{"formula": "Pd2Pt3Fe4", "sg": "C2/m", "case": "(001) surface plane, 23.0 Å film", "xc": "r²SCAN", "total magnetic moment per atom [μ_B/atom]": 1.6}
{"formula": "AlNiPtCo", "sg": "R3m", "case": "(11-20) surface plane, 4.0 Å film", "xc": "HSE", "total magnetic moment per atom [μ_B/atom]": 0.7}
{"formula": "Al7Co2Fe2", "sg": "C2/m", "case": "(010) surface plane, 11.1 Å film", "xc": "HSE", "total magnetic moment per atom [μ_B/atom]": 0.6}
{"formula": "FeCa3N3", "sg": "Cmcm", "case": "(001) surface plane, 7.4 Å film", "xc": "r²SCAN", "total magnetic moment per atom [μ_B/atom]": 0.4}
{"formula": "PdMn2Sc3Ge3", "sg": "Amm2", "case": "(010) surface plane, 22.5 Å film", "xc": "GGA-PBEsol", "remark": "not the ground state", "total magnetic moment per atom [μ_B/atom]": 0.6}
{"formula": "AlMnSi", "sg": "I4mm", "case": "(110) surface plane, 8.5 Å film", "xc": "rVV10", "total magnetic moment per atom [μ_B/atom]": 0.3}
{"formula": "Cu2Ni3Co", "sg": "Pmn2_1", "case": "(100) surface plane, 3.7 Å film", "xc": "HSE03", "total magnetic moment per atom [μ_B/atom]": 0.8}
{"formula": "MnNi3Ga", "sg": "C2/c", "case": "(010) surface, 12.9 Å film", "xc": "GGA-PBEsol", "total magnetic moment per atom [μ_B/atom]": 0.8}
{"formula": "GaRh2V", "sg": "I4/mmm", "case": "(100) surface plane, 7.8 Å film", "xc": "r²SCAN+D3(BJ)-ATM", "total magnetic moment per atom [μ_B/atom]": 0.2}
{"formula": "CaMnRuSi2", "sg": "I-4m2", "xc": "r²SCAN", "total magnetic moment per atom [μ_B/atom]": 0.6}
{"formula": "Rh2Co5", "sg": "R-3m", "case": "(11-20) surface, 3.8 Å film", "xc": "GGA-PBEsol", "total magnetic moment per atom [μ_B/atom]": 1.5}
{"formula": "FeGe2", "sg": "I4/mcm", "case": "(100) surface, 8.7 Å film", "xc": "HSE", "total magnetic moment per atom [μ_B/atom]": 0.8}
{"formula": "AuCu3-type In3Tm", "xc": "PBEsol+U", "total magnetic moment per atom [μ_B/atom]": 0.3}
{"formula": "Cr2SbTe6", "sg": "P-31m", "xc": "r²SCAN", "remark": "not the ground state", "total magnetic moment per atom [μ_B/atom]": 0.5}
{"formula": "Mo2BaF8", "sg": "Immm", "xc": "GGA-PBEsol", "remark": "not the ground state", "total magnetic moment per atom [μ_B/atom]": 0.5}
{"formula": "Co8Cu", "sg": "I4/mmm", "case": "(001) surface, 5.2 Å film", "xc": "GGA-PBEsol", "total magnetic moment per atom [μ_B/atom]": 1.6}
{"formula": "Ba2ScTiO6", "sg": "Fm-3m", "xc": "OFR2", "total magnetic moment per atom [μ_B/atom]": 0.0}
{"formula": "FeMn2B2", "sg": "P4/mbm", "case": "(101) surface plane, 5.1 Å film", "xc": "PBEsol+SOC", "total magnetic moment per atom [μ_B/atom]": 1.0}
{"formula": "post-perovskite calcium iridate", "case": "(110) surface plane, 6.0 Å film", "xc": "GGA-PBEsol", "remark": "doubtful", "total magnetic moment per atom [μ_B/atom]": 0.0}
{"formula": "MgNbCo2", "sg": "P4/mmm", "xc": "mBEEF", "total magnetic moment per atom [μ_B/atom]": 0.4}
{"formula": "Co3Cr", "sg": "P6_3/mmc", "case": "(0001) surface plane, 5.9 Å film", "xc": "GGA-PBEsol", "remark": "doubtful", "total magnetic moment per atom [μ_B/atom]": 0.4}
{"formula": "FeSc2C2", "sg": "C2/m", "xc": "r²SCAN", "total magnetic moment per atom [μ_B/atom]": 0.3}
{"formula": "TaRuCoGa", "sg": "F-43m", "xc": "r²SCAN", "total magnetic moment per atom [μ_B/atom]": 0.3}
{"formula": "Pd2Co3Fe5", "sg": "P4/mmm", "case": "(101) surface plane, 5.4 Å film", "xc": "HSE", "total magnetic moment per atom [μ_B/atom]": 2.2}
{"formula": "Ni5Fe4", "sg": "Immm", "case": "(010) surface plane, 8.8 Å film", "xc": "GGA-PBEsol", "remark": "doubtful: a label or description may not fit the structure that was computed", "total magnetic moment per atom [μ_B/atom]": 1.6}
{"formula": "In3GdYb2", "sg": "P-3m1", "xc": "GGA-PBEsol", "total magnetic moment per atom [μ_B/atom]": 1.2}
{"formula": "NiAs-type cobalt monoantimonide", "sg": "P6_3/mmc", "case": "(11-20) surface plane, 5.7 Å film", "xc": "HSE", "total magnetic moment per atom [μ_B/atom]": 0.7}
{"formula": "Al4CuCo3", "sg": "P2/m", "case": "(110) surface plane, 4.6 Å film", "xc": "PBEsol+SOC", "total magnetic moment per atom [μ_B/atom]": 0.2}
{"formula": "Cu2Ni3Ru2", "sg": "R-3m", "case": "(11-20) surface plane, 6.5 Å film", "xc": "GGA-PBEsol", "total magnetic moment per atom [μ_B/atom]": 0.3}
{"formula": "ULi2Br6", "sg": "P-31c", "case": "two-dimensional (2D) nanosheet, 2 layers", "xc": "LDA+U", "remark": "not the ground state", "total magnetic moment per atom [μ_B/atom]": 0.2}
{"formula": "BiFeO4", "sg": "I4_1md", "case": "(110) surface plane, 4.8 Å film", "xc": "r²SCAN", "total magnetic moment per atom [μ_B/atom]": 0.5}
{"formula": "Pt2Co", "sg": "I4_1/amd", "case": "(001) surface plane, 5.7 Å film", "xc": "r²SCAN+rVV10", "total magnetic moment per atom [μ_B/atom]": 1.0}